DFT results

Formula; Symmetry; Case; Functional; Remark; Result; expt.
AlInHf₄N₂; Amm2; -; PET-MAD-S 1.6 (machine-learned potential); -; average volume per atom 16 Å³ per atom; -
Ga₆Sr; P4/nbm; -; HSE06 hybrid DFT; -; calculated VBM–CBM gap 0.0 eV; -
zinc selenide; R3m; (112̄0) slab, thickness t = 8.0 Å; HSE06 hybrid DFT; -; calculated minimum vertical band gap 3.171 eV; ZnSe (F-43m): band gap = 2.7 eV (p-type)
InMoF₆; R3̄; tungsten-on-molybdenum substitution, on 1 of 4 sublattice sites; vdW-DF-C09; doubtful; calculated largest eigenvalue gap in the neighborhood of the Fermi level 0.471 eV; -
CdAs2; I4122; Cl substituting for As, 1 in 16; DFT (PBEsol); -; substitution energy 0.4 eV; -
Li2MnF5; P-1; -; HSE06 hybrid DFT; -; "cell parameter a 10.04 Å; length of lattice vector b 4.931 Å; length of lattice vector c 7.472 Å"; -
PdNiSn2; P-3m1; (10-10) surface, 10.4 Å film; DFT (PBEsol); -; surface energy 1.2 J/m²; -
Cd₂Mg₂TeSe₃; C2; -; DFT (PBEsol); -; "longitudinal sound speed in the polycrystalline material 3.759 km s⁻¹; shear sound speed (polycrystalline) 1.762 km s⁻¹; Debye temperature (elastic) 193.0 K"; -